compound; symmetry; case; functional; remark; result
gaseous Pt(CO)2(PF3); -; name: dicarbonyl(trifluorophosphine)platinum; binary-encounter-Bethe (BEB) theory on Hartree-Fock orbitals with an ωB97M-V threshold; "not checked against measurements; Hartree-Fock's electronic state may differ from DFT's"; "maximum total electron ionization cross section σ_max 15.3 Å²; electron energy at which the ionization cross section peaks 98 eV"
orthorhombic GeSe; -; Br_Se; HSE06; -; "nearest-neighbour distance dNN of Br (neighbour: Ge), charge +1 2.63 Å; off-centre displacement of the Br atom at charge +1 0.13 Å; nearest-neighbour distance dNN of Br (neighbour: Ge), charge -1 2.55 Å; off-centre displacement of the Br atom at charge -1 0.15 Å"
Mo(110), with half a layer of O in threefold hollows (2×1); -; "surface Mo atom (bonded to H, O and 10 Mo; 1.2 Å below the adsorbate-free surface's top heavy atom) beside reacted MeSH (split into CH3S (on Mo) and H (on Mo)), coverage 0.89 per nm²"; r2SCAN+rVV10; other products may be lower; "Mo–H bond length 1.99 Å; Mo–O bond length 2.04 Å; shortest Mo–Mo bond 2.60 Å; maximum bond distance r_max(Mo–Mo) 3.20 Å"
cubic RhZn; Pm-3m; -; rev-vdW-DF2; not checked against measurements; E_f -0.37 eV atom⁻¹
InP; F-43m; Cd on In's site at the coherent twin boundary on (111), a rotation twin, charge -1; r2SCAN (VASP); -; "Bader charge of Cd at the site nearest the fault plane 0.6 e; minimum Cd–P separation for the site nearest the fault plane 2.565 Å; distance of the Cd atom from its nominal position when occupying the site nearest the fault plane 0.00 Å; Bader charge of Cd far from the fault 0.6 e; smallest cadmium–phosphorus separation well away from the fault 2.562 Å; distance of the Cd atom from its ideal site in the bulk-like region far from the fault 0.00 Å"
reaction Ni(iPr-dad)2* → Ni(CH3CH(CH3)NCHCHNC(CH3)CH3)(iPr-dad)* + H* on Al/Ni-terminated NiAl(110); -; iPr-dad: 1,4-diisopropyl-1,4-diazabutadiene; RPBE//rev-vdW-DF2; this method puts whole depositions too far uphill; reaction energy relative to isolated adsorbed species, without coadsorbate interactions 0.75 eV
gas-phase reaction Bi(NHtBu)3 → Bi(NH2)(NHtBu)2 + Me2C=CH2; -; -; ωB97M(2)//PBE0-D3(BJ); not checked against measurements; enthalpy change of the reaction at 298 K 71.8 kJ/mol
alpha-Al2O3; -; O_i, charge -1, spin 1/2, about C2 symmetry, nucleus: Al with 7 O at 1.85 to 2.14 Å, 1.85 Å from the atom with the most spin, mean of 2 alike; DD-PBE0 on HSE06 geometries; this charge is never the stable one; "²⁷Al CQ 2.32 MHz; spin density integrated over the atom's Voronoi cell -0.009 electrons"
rock-salt HfN; Fm-3m; -; RPBE; not checked against measurements; "Fermi surface area (both spin channels included) 45.5 Å⁻²; Fermi velocity averaged over the Fermi surface 11.0 ×10⁵ m/s; DOS at EF 0.321 states/(eV atom)"
Ga0.75Sc0.25N (wurtzite), B content 12.5% of cation sites; -; stress-free, one quasi-random Ga30Sc12B6N48 cell, uniform polarization reversal through the layered hexagonal structure; r2SCAN+rVV10; not checked against measurements; "polarization switching barrier 254.0 meV per formula unit; total energy change on polarization reversal with the dopant configuration frozen 1.7 meV per formula unit"
gas-phase reaction [ZnCl(OtBu)]2 → 2 ZnCl(OtBu); -; -; a collision-limit estimate on CCSD(T)//PBE0-D3(BJ); not checked against measurements; "log10 k∞ (s⁻¹), upper bound, 200 °C -4.5; log10 k∞ (s⁻¹), upper bound, 300 °C -0.3; log10 k∞ (s⁻¹), upper bound, 400 °C 2.6"
amorphous SiO2 with 4.1×10¹⁴ OH/cm²; -; "reaction O-[C3H9Si]* + MoO2Br2 → O-MoO2Br* + [C3H9Si]Br at a full inhibitor layer of (dimethylamino)trimethylsilane (bound by SiMe3(NMe2) + H* → SiC3H9* + C2H7N; 2.8 per nm²), less one molecule per cell,, 1.45 nm² cell"; r2SCAN+rVV10; "one patch of a glass that a learned potential made; the slab has a lower form"; "Bader charge on the reacting O atom in the transition state -1.51 e; Bader charge on the reacting Si atom in the transition state 2.83 e; Bader charge on the reacting Mo atom in the transition state 2.51 e; Bader charge on the reacting Br atom in the transition state -0.56 e"
GaN (wurtzite), Gd content 33.3% of cation sites; -; (0001) film at +2% biaxial strain, one quasi-random Ga32Gd16N48 cell; r2SCAN; not checked against measurements; "ε⊥(0) relative to c at fixed strain 12.70; static relative permittivity εr along c at constant strain 16.62"
diamond cubic Si; Fd-3m; Au_Si–Sn_Si pair, charge -1, atom: Au with 3 Si at 2.36 Å and 1 Sn at 2.64 Å, part of the defect; r2SCAN ΔSCF; "such values missed their lab check, which had only other elements; the reference defect: the ground state's spin is unsure; one k-point can split like atoms by about 0.3 eV; the frozen core may make Au's shifts too large; less sure, as charge may have moved towards the hole"; "Au 4f core-level shift with respect to Au_Si in the -1 charge state -0.17 eV; final-state component of the Au 4f CLS (vs. Au_Si with q = -1) 0.05 eV"
two-step (AB) thermal ALD of Ir on single-crystal Ir(111), A = IrH(PF3)4, B = H2O; -; doses: 10 Pa for 2 s then 100 Pa for 10 s, with 5 s purges; a mean-field microkinetic model on r2SCAN+rVV10//rev-vdW-DF2 (worse than guessing on published processes); "this model missed its lab check; self-limited growth; the precursor alone deposits more if its residues can form a compound; growth that counts as self-limited may still rise with the dose"; net Ir GPC at 400 °C 0.49 atoms/nm²
amorphous In-Ga-O with In:Ga = 1:2; -; "O atom (bonded to 1 In and 2 Ga; 3.73 Å from the defect) at an O vacancy (charge 0; the missing O was bonded to 2 In and 2 Ga; nearest metals Ga at 1.8 Å, In at 1.8 Å, Ga at 2.2 Å, In at 2.8 Å and Ga at 3.5 Å)"; r2SCAN; "such values missed their lab check; a learned potential made the glass; includes a lasting rearrangement of the glass"; "electric quadrupole coupling constant C_Q of the O-17 nucleus 5.60 MHz; EFG tensor asymmetry 0.60"
Cl-terminated Ge(110); -; "reaction SiH4(g) + Cl* → H* + SiH3Cl(g) (exchange with a surface group; the two bonds swap partners) at a surface Ge atom, 1.36 nm² cell"; rev-vdW-DF2//r2SCAN+rVV10; "not checked against measurements; includes the strain of a crowded layer"; "activation barrier relative to the adsorbed state 1.72 eV; ETS − E(separated reactants) 1.45 eV; reverse barrier height with respect to the products in their adsorbed state 2.34 eV; overall reaction barrier, maximum energy rise from any state to a subsequent state, including product desorption 1.72 eV"
the gas-phase reaction SiH3(NSi2H6) → SiH2 + disilazane; -; NSi2H6: disilylamido; r2SCAN-D4//PBE0-D3(BJ); "not checked against measurements; the saddle lies below the separated products"; Δ‡H at 298 K (one step) 277.8 kJ/mol
the reaction Al(CH3)2Cl2* → Al(CH3)Cl2* + CH3* on Al-terminated γ-TiAl(110); -; -; optB88-vdW//rev-vdW-DF2; "the same calculation in rev-vdW-DF2 missed its lab check; no saddle was found on the path"; peak energy of the proposed reaction pathway with respect to the adsorbed reactant 0.64 eV
Ca + Ti system (two neutral atoms in free space); -; lowest electronic state found, relative to the separate atoms; scalar-relativistic CCSD(T); not checked against measurements; "interatomic potential energy U(r) at r = 0.25 Å 5374.1 eV; interatomic potential energy U(r) at r = 0.3 Å 3530.1 eV; interatomic potential energy U(r) at r = 0.35 Å 2409.8 eV; interatomic potential energy U(r) at r = 0.4 Å 1689.0 eV; interatomic potential energy U(r) at r = 0.45 Å 1219.2 eV; interatomic potential energy U(r) at r = 0.5 Å 907.8 eV"
fcc Al(111)–C11b WSi2(110) contact; -; listed from the bottom up, matched at 7:3 surface cells, strained by up to 2.6%, each crystal's close-packed rows turned from the last one's by 19°; LAK + Landauer transport; "the same calculation in r2SCAN missed its lab check on sharp joins of pure metals; an idealized interface; sensitive to the cell, as the crystal has few channels"; "RA product 7.06 fΩ m²; mean probability of electron backscattering into the lower Al for incidence from that side 93.2 %; mean electron reflection probability, upper WSi2 side 32.1 %; Landauer–Büttiker conductance per unit area 0.08873 ×10¹⁵ S/m²"
cubic InAs; F-43m; P_As at the (111) intrinsic stacking fault, charge 0, relative to its site in the bulk; HSE06 on r2SCAN geometries (VASP); not checked against measurements; "segregation energy E_seg (negative if favourable) in locally hexagonal stacking, 0.4 Å from the fault centre on the anion-face side -0.001 eV; E_seg (hexagonal stacking, 3.1 Å from the fault midplane toward the cation face) 0.000 eV; site energy at 4.0 Å from the fault center toward the anion face (cubic stacking) -0.001 eV"
gas-phase dissociative ionization e⁻ + TeMe(NHMe) → TeMe + NHMe⁺ (rearranged) + 2 e⁻; -; -; PBE0-D3(BJ)//ωB97X-D3(BJ); not checked against measurements; thermodynamic threshold (T = 0 K) 7.96 eV
Pd4 cluster on Ta(110); -; lowest flat-lying form; r2SCAN+rVV10; -; "r_min(Pd-Pd) within the cluster 2.83 Å; d_min to surface Ta 2.57 Å; overall charge state of the cluster from Bader charge analysis -2.85 e; total Hirshfeld spin moment of the cluster 0.0 μ_B; adhesion energy relative to the free cluster frozen in its supported geometry (positive = bound) 18.93 eV"
amorphous InGaZnO4 with 6.9 OH per nm²; -; "surface Ga atom (bonded to 4 O, and to O of the adsorbate; 2.4 Å below the adsorbate-free surface's top heavy atom) beside intact adsorbed acetic acid, coverage 0.86 per nm²"; r2SCAN on r2SCAN+rVV10 geometries; "one small patch, and a learned potential made the glass; the surface is metastable, as it has a lower form"; "ground-state partial charge on Ga from Bader analysis 1.94 e; Bader charge on Ga in the core-hole state, including the charge of the hole 2.33 e"
AlN(0001) with 0.75 ML NH2 + 0.25 ML NH3 on the surface Al atoms; -; reaction N-H* + HfCp(OMe)3 → N-Hf(OMe)3* + CpH (HfCp(OMe)3 = (cyclopentadienyl)trimethoxohafnium), 1.00 nm² cell, gas at 10 Pa; transition-state theory on HSE06-D3(BJ)//r2SCAN+rVV10; "r2SCAN+rVV10 missed its lab check on sticking probabilities; a lower path may exist; the polar slab has an unscreened field; with estimated vibrations"; "log₁₀ of the net reaction rate per surface site (s⁻¹) at 150 °C, side reactions ignored -17.9; log₁₀ of the net reaction rate per surface site (s⁻¹) at 250 °C, side reactions ignored -15.5; log₁₀ of the net reaction rate per surface site (s⁻¹) at 350 °C, side reactions ignored -13.9; log₁₀ of the net reaction rate per surface site (s⁻¹) at 450 °C, side reactions ignored -12.7"
the gas-phase dissociative ionization e⁻ + MoCl5(AsH3) → MoCl4(AsH3)⁺ + Cl + 2 e⁻; -; -; PBE0-D3(BJ)//ωB97X-D3(BJ); not checked against measurements; thermodynamic threshold (T = 0 K) 10.18 eV
Ru2Al3; I4/mmm; Ni on Al's site, the 4e Al site; r2SCAN; it's magnetic in only some functionals; "relaxation volume V_rel calculated with a supercell of 245 lattice sites -2.9 Å3; shortest defect–Al distance 2.54 Å; off-centre displacement of the Ni defect atom from its site 0.14 Å; QTAIM charge of the Ni defect atom -0.55 e; local magnetic moment of the Ni defect atom, positive when parallel to the cell's total moment 0.77 μ_B"
gaseous InBr3(py); -; name: tribromo(pyridine)indium; PBE0-D3(BJ)//ωB97X-D3(BJ); not checked against measurements; "vertical ionization potential 9.39 eV; adiabatic ionization potential 8.86 eV; vertical first electron affinity 0.88 eV; EA (adiabatic) 1.40 eV; VDE (anion) 1.75 eV"
gas-phase dissociation BMe(OH) → B(OH) + CH3; -; -; r2SCAN-D4//ωB97X-D3(BJ); not checked against measurements; energy required to break the bond at T = 0 K 2.56 eV
CH2NH2* dissociation to CH2* + NH2* on Mo3Si(110)-Si; -; -; optB88-vdW//rev-vdW-DF2; not checked against measurements; reaction energy relative to isolated adsorbed species, without coadsorbate interactions -0.25 eV
cubic Cu; Fm-3m; oxygen diffusing interstitially, under 1 bar each of H2O and H2, as if the solution stayed dilute and no compound formed; r2SCAN+rVV10 + harmonic transition-state theory on rescaled r2SCAN geometries and vibrations; the same calculation in r2SCAN missed its lab check on diffusivities; "log10 permeability in atoms/(m·s) at 100 °C -19.7; log10 permeability in atoms/(m·s) at 400 °C -1.7; log10 permeability in atoms/(m·s) at 800 °C 6.7"